GGA-PBEsol gives As substituting for Po in ThOPo in P4/nmm (1 in 8) a ΔE_sub of 0.6 eV.
HSE predicts that a Ga dopant on an Al site in Al₂As₄Sr₃ in No. 15 (substitution level 1/8) (remark: doubtful: it includes the strain energy of another functional's geometry) has a ΔE_sub of 0.5 eV.
PET-OMat-S (machine-learned potential) predicts that a Sn dopant on a Si site (4-fold site) in CoMo₂NiSi₂ in No. 160 (substitution level 1/8) has a ΔE_sub of 1.1 eV.
r²SCAN+rVV10 predicts that a Ni dopant on a vanadium site (site 3 of 3) in N₂VW in No. 156 (substitution level 1/12) (remark: doubtful: it includes the strain energy of another functional's geometry) has a ΔE_sub of 3.5 eV.
GGA-PBEsol gives a Pb dopant on an In site in Ag₃AuIn in No. 160 (substitution level 1/7) a ΔE_sub of 0.5 eV.
HSE predicts that a Co dopant on a Rh site in RhV in No. 123 (substitution level 1/16) (remark: doubtful: the cells may differ in a second way, such as a distortion that only some of them made, so their differences needn't come from the stated change) has a ΔE_sub of 1.1 eV.
PET-OMat-S (machine-learned potential) predicts that a P dopant on a S site (6-fold site) in Mg₆S₈Zr in No. 139 (substitution level 1/16) has a ΔE_sub of 2.9 eV.
PET-OMAD-S (machine-learned potential) gives Ge substituting for Al (next to 6 Al, 2 Pt and 6 Ru) in Ru3PtAl4 in Pmmm (1 in 16) a ΔE_sub of 0.6 eV.